Within RPBE, a single Cu adatom on Ru(0001) under 1.5% of biaxial compression (remark: not checked against measurements) is found to have a hopping diffusion barrier in the easiest direction of 0.093 eV.

the aqueous conversion of [SrCl(OH)(H2O)5] (distorted pentagonal bipyramidal, singlet) to [SrCl(OH)(H2O)3] (trigonal bipyramidal, singlet) (balanced by liquid water) was studied in LC-ωPBE-D3(BJ)/SMD//B3LYP-D4 with no outer waters (remark: not checked against measurements), where its standard Gibbs energy change at 25 °C equals 13.3 kJ/mol.

A Zr atom (bonded to 6 O at 2.00 to 2.27 Å; 3.9 Å into the amorphous ZrO2 from the electrode's outer plane) in a stack of amorphous ZrO2 sandwiched between two Pt(111) electrodes was studied in r²SCAN ΔSCF (remark: atoms' shifts narrowly missed their lab check; one small model of the interface; the shift's zero is unsure by a few tenths of an eV), where its core-level Zr 3d binding-energy shift (relative to the mean line 3 to 5.5 Å from the metal in the amorphous ZrO2) equals 0.08 eV.

Within PBEsol, the Σ51 (551)[1-10] symmetric tilt grain boundary in CsCl-type IrAl (remark: not checked against measurements) is found to have a work of separation of 3.27 J/m².

Within r2SCAN, a Zn atom (neighbours O at 1.86, 1.92, 2.08 and 2.09 Å; nearest metal Zn at 2.89 Å; 2.42 Å from the defect) at interstitial H (charge +1; as a hydroxyl; nearest metals Zn at 2.4 Å, Zn at 2.4 Å, Zn at 2.4 Å, Ga at 2.4 Å and In at 2.7 Å) in amorphous InGaZnO4 of low density (5.53 g/cm³) (remark: such values missed their lab check; a learned potential made the glass) is found to have a quadrupole coupling C_Q of ⁶⁷Zn of -34.8 MHz and a field-gradient asymmetry η of 0.21.

Within HSE06 (partly with r²SCAN force constants) + T-matrix and Boltzmann transport, Sn on Ga's site in α-Ga2O3 (R-3c) (charge +1, no free-carrier scattering, 1e20 defects/cm³, averaged over directions) (remark: the same calculation in r2SCAN missed its lab check on dopants that give free carriers; the defect's scattering is probably a little low) is found to have a lattice thermal conductivity at 200 K of 23.5 W/(m K), a lattice thermal conductivity at 400 K of 10.3 W/(m K) and a lattice thermal conductivity at 600 K of 6.79 W/(m K).

Within r2SCAN, a Ga atom (bonded to 4 O; 3.74 Å from the defect) at an O vacancy holding one H (charge +1; as H on metal; the missing O was bonded to 2 In and 1 Ga; nearest metals Ga at 1.8 Å, In at 2.1 Å, In at 2.2 Å, Ga at 3.1 Å and Ga at 3.2 Å) in amorphous In-Ga-Zn oxide (In:Ga:Zn = 1:3:2) (remark: not checked against measurements; a learned potential made the glass; without the cell's charged background, about 0.2 eV higher per unit of positive charge; with the core hole its sign may differ) is found to have an initial-state Ga 1s binding-energy shift (relative to its element's mean in the defect-free film) of 0.13 eV and an initial-state Ga 1s binding-energy shift (relative to the same atom without the defect) of 0.21 eV.

the reaction EtCpH* → (EtCp)* + H* on Al/Co-terminated CoAl(110) (EtCpH: 1-ethylcyclopentadiene) was studied in rev-vdW-DF2 (remark: not checked against measurements), where its reaction energy (each species adsorbed separately) equals -0.24 eV.

The band of the O-H stretch of OH bonded to two Al (the higher in wavenumber of 2 such; 2 modes per cell) at the reacting site before the step O-H* + O-HfCl3* → (O)2HfCl2* + HCl (earlier: HfCl4 binds at O-H and loses Cl as HCl) on hydroxylated α-Al2O3(0001) slab bearing 15.3 bridging OH per square nanometer of surface (1.4 nm² cell) was studied in r²SCAN+rVV10 (remark: such values missed their lab check in r2SCAN+rVV10), where its harmonic wavenumber (intensity-weighted mean) equals 3859 cm-1, its anharmonic wavenumber (Morse estimate) equals 3672 cm-1 and its harmonic wavenumber with D in place of H equals 2810 cm-1.

Within HSE06 on r²SCAN geometries, an In atom (bonded to 6 O at 2.13 to 2.34 Å) in a-In-Ga-O (cation ratio In:Ga = 3:1) (defect-free, quenched sample 3) (remark: such values missed their lab check, which had only other elements; a learned potential made the glass) is found to have a quadrupole coupling C_Q of ¹¹⁵In of 230 MHz.

an isolated pair of neutral Cl and Sn atoms (lowest electronic state found, relative to the separate atoms) was studied in scalar-relativistic PBE0 (remark: not checked against measurements), where its interaction energy (2 Å apart) equals -2.508 eV and its interaction energy (2.2 Å apart) equals -3.724 eV.

Within r2SCAN, the Σ11 (110) twist grain boundary in fcc Al (remark: not checked against measurements; the cut leaves faces that lie above the crystal's plain ones) is found to have a work of separation of 1.68 J/m².